First-principles data

We ran r²SCAN on Ce<sub>2</sub>TiO<sub>6</sub> (No. 68) and found that its calculated VBM–CBM gap is 1.85 eV.

Measurements on CdTiO3 (phase not stated) find a band gap of 2.8 eV. When CdTiO<sub>3</sub> (No. 14) is calculated with HSE, the calculated VBM–CBM gap is 4.38 eV.

We ran r²SCAN on PtBe (No. 194) and found that its calculated VBM–CBM gap is 0.00 eV.

We ran r2SCAN+rVV10 on NaTl<sub>3</sub>Cl<sub>4</sub> (No. 217) and found that its calculated VBM–CBM gap is 2.53 eV.

We ran HSE on Ba4O(IO6)(OH) (Amm2) and found that its calculated VBM–CBM gap is 2.65 eV.

When Cu4SiS4 (I-42m) is calculated with HSE, the calculated VBM–CBM gap is 2.07 eV.

When Mn<sub>3</sub>FeGaS<sub>6</sub> (No. 173) is calculated with HSE, the calculated VBM–CBM gap is 2.06 eV.

We ran HSE on Ag<sub>2</sub>InGaS<sub>4</sub> (No. 82) and found that its calculated VBM–CBM gap is 1.85 eV.

We ran HSE06 with spin-orbit coupling on BaHgO2 (R-3m) and found that its calculated VBM–CBM gap is 3.91 eV.

When Fe5O8 (C2/m) is calculated with r²SCAN, the calculated VBM–CBM gap is 0.21 eV.

When Cu<sub>3</sub>NiS<sub>4</sub> (No. 121) is calculated with r²SCAN, the calculated VBM–CBM gap is 0.00 eV.

We ran DD-r2SCANH with spin-orbit coupling on CdHfN<sub>2</sub> (No. 156) and found that its calculated VBM–CBM gap is 2.19 eV.